DFT results

Calculations on a Ga atom (bonded to 4 O; 3.57 Å from the defect) at interstitial H (charge -1; as H on metal; nearest metals Ga at 1.6 Å, Ga at 2.0 Å, Ga at 2.5 Å, Ga at 3.1 Å and Zn at 3.4 Å) in amorphous oxide of Ga and Zn in the atomic ratio 2:1 with r2SCAN (remark: not checked against measurements; a learned potential made the glass; usually not the lowest form at this charge; without the cell's charged background, about 0.2 eV higher per unit of positive charge; with the core hole its sign may differ) yield a Ga 1s binding energy shift without final-state effects, relative to the Ga average in the defect-free film of 0.14 eV and an initial-state gallium 1s core-electron binding energy minus that of the same atom without the defect of -0.10 eV.

With r2SCAN, we obtain for a Ga atom (bonded to 5 O; to 4 O without the defect; 2.51 Å from the defect) at interstitial H (charge -1; as a hydroxyl; nearest metals Ga at 2.3 Å, Ga at 2.5 Å, In at 2.5 Å, Ga at 2.9 Å and In at 3.0 Å) in amorphous oxide of In and Ga in the atomic ratio 1:2 (remark: not checked against measurements; a learned potential made the glass; metals trap two of the electrons, and in HSE06 such forms are almost never as stable as charge +1; includes a lasting rearrangement of the glass; without the cell's charged background, about 0.2 eV higher per unit of positive charge; with the core hole its sign may differ) a Ga 1s binding energy shift without final-state effects, relative to the Ga average in the defect-free film of -0.07 eV and an initial-state gallium 1s core-electron binding energy minus that of the same atom without the defect of 0.19 eV.

Calculations on a Ga atom (bonded to 4 O; 3.93 Å from the defect) at interstitial H (charge +1; as a hydroxyl; nearest metals Ga at 2.4 Å, Ga at 2.4 Å, Zn at 2.4 Å, Ga at 2.8 Å and Zn at 3.1 Å) in a-InGaZnO (In:Ga:Zn = 1:4:1) with r2SCAN (remark: not checked against measurements; a learned potential made the glass; without the cell's charged background, about 0.2 eV higher per unit of positive charge; with the core hole its sign may differ) yield a Ga 1s binding energy shift without final-state effects, relative to the Ga average in the defect-free film of -0.02 eV and an initial-state gallium 1s core-electron binding energy minus that of the same atom without the defect of 0.10 eV.

Calculations on a Ga atom (bonded to 4 O; 3.12 Å from the defect) (the higher in shift of 2 such) at an O vacancy holding one H (charge -1; as H on metal; the missing O was bonded to 2 Ga and 1 Zn; nearest metals Ga at 1.6 Å, Ga at 1.6 Å, Zn at 2.3 Å, Ga at 2.9 Å and Ga at 3.1 Å) in amorphous oxide of Ga and Zn in the atomic ratio 5:1 with r2SCAN (remark: not checked against measurements; a learned potential made the glass; metals trap two of the electrons; without the cell's charged background, about 0.2 eV higher per unit of positive charge; with the core hole its sign may differ) yield a Ga 1s binding energy shift without final-state effects, relative to the Ga average in the defect-free film of 0.15 eV and an initial-state gallium 1s core-electron binding energy minus that of the same atom without the defect of 0.04 eV.